Calculated properties

* a shorted capacitor of wurtzite AlN (0001) between Pt(111) electrodes, 8 cation planes thick, fcc Pt strained to fit the film, abrupt single-domain model, with 1/3 H added for each outermost cation at its top interface, polarized away from the top interface: RPBE on r2SCAN+rVV10 geometries (remark: not checked against measurements; an electrode reconstructed; an electrode reconstructed in the reference capacitor; includes any change in the interface's reconstruction) uncorrected E_add(H) relative to the stoichiometric interface and H2 at 0 K -0.81 eV per H added
* shorted Hf0.5Zr0.5O2 FeCAP (Pca21 phase, (001) orientation) with RuAl(110) on both sides, 8 cation planes thick, ordered alloy, CsCl-type RuAl strained to fit the film, abrupt single-domain model, polarization counted from cubic fluorite, with 1/2 H added for each outermost cation at its top interface, polarized toward the top interface: r2SCAN+rVV10 (remark: not checked against measurements; includes any change in the interface's reconstruction) uncorrected E_add(H) relative to the stoichiometric interface and H2 at 0 K -0.59 eV per H added